Crystal  System  Theory  Rise of the N (at 73.92 fs) [Å]
bare cubic TaN(100)  recoil ejection of N from the surface, kick 25° from the outward normal at a random open azimuth to the N atom, which has 5 N-Ta bonds to the surface and is outermost, 0.77 nm² cell at 0 K, one trajectory after a recoil of 10.02 eV  r²SCAN molecular dynamics  3.50